Computed values

GaN, nearest-neighbor P_N–Be_i pair, charge +2 by r2SCAN → Bader charge of Ga (mean over 2 atoms 1.9 Å from the defect's centre) 1.41 e, Bader charge of N (mean over 2 atoms 2.1 Å from the defect's centre) -1.84 e, Bader charge of Ga (one atom 2.5 Å from the defect's centre) 1.59 e, Bader charge of N (mean over 2 atoms 2.8 Å from the defect's centre) -1.60 e, Bader charge of Ga (one atom 2.9 Å from the defect's centre) 1.60 e, Bader charge of N (one atom 2.9 Å from the defect's centre) -1.84 e